transition-state theory on optB88-vdW//r2SCAN+rVV10 gives the reaction MoCl5 → MoCl4* + Cl* at a full inhibitor layer of (dimethylamino)trimethylsilane (bound by SiMe3(NMe2) → SiC5H14N* + ½ H2; 1.9 per nm²) on bare Cu(110) (1.08 nm² cell, gas at 10 Pa) (remark: not checked against measurements; an unconfirmed saddle; the inhibitors move aside, over an unknown barrier; with estimated vibrations) an Arrhenius activation energy of the reaction from the adsorbed state at 400 °C of 0.38 eV, a log10[k(400 °C)/s⁻¹] for the adsorbed precursor state reacting of 10.3, a log10 of the backward rate constant (s⁻¹) at 400 °C of 8.4 and a log10(r_fwd / s⁻¹) per site at 400 °C, reverse reaction neglected of 4.1.
r2SCAN+rVV10 predicts that the reaction HfCl4 → HfCl3* + Cl* at a full inhibitor layer of dichlorodimethylsilane (bound by SiMe2Cl2 + H* → SiC2H6Cl* + HCl; 3.3 per nm²) on amorphous HfO2 with 6.7 OH per nm² (1.19 nm² cell) (remark: an unconfirmed saddle; one patch of a glass that a learned potential made) has a shorter reacting Hf-O distance at the transition state of 2.18 Å, a reacting Hf-O distance at the transition state (longer of two) of 2.91 Å, a shorter reacting Cl-Hf distance at the transition state of 2.43 Å and a reacting Cl-Hf distance at the transition state (longer of two) of 3.27 Å.